## monoclinic RbNa2Te2 (P21/m, #11)
r²SCAN+rVV10 results
formation energy: -1.01 eV/atom

## orthorhombic Sc2Ni4Ga3 (Cmce, #64)
r²SCAN results
unscreened plasma energy of free electrons: 3.54 eV
least unscreened plasma energy over polarisations: 3.17 eV
lowest plasmon: 14.79 eV
plasmonic quality −ε1/ε2 at 633 nm: 0.28
sunlight absorbed by an opaque piece: 39 %
daylight through a 10 nm film: 29 %